First-principles data

crystal; symmetry; case; functional; median energy of optical excitations [eV]
rhombohedral La2PbHfO6; #146; -; DFT-r2SCAN; 7.573
scrutinyite-type tin dioxide; -; -; SCAN+rVV10; 9.468
cubic perovskite potassium cadmium fluoride; -; using the RbCdF3 cell parameters; G0W0+BSE; 13.19
monoclinic SrAg2SnS3Se; #3; -; MN15; 7.719